Computed values

* Ta2B [I4/mcm]: SCAN (remark: doubtful: it includes the strain energy of another functional's geometry) heat of formation -0.53 eV atom⁻¹
* HfNiLa2O6 [R-3]: DFT-PBEsol (remark: not the ground state) heat of formation -2.94 eV atom⁻¹
* BaLaNiAsO6 [Cm]: DFT-PBEsol heat of formation -2.17 eV atom⁻¹
* RhRu2Fe [I-4m2]: SevenNet-l3i5 (machine-learned potential) (remark: not the ground state) heat of formation 0.17 eV atom⁻¹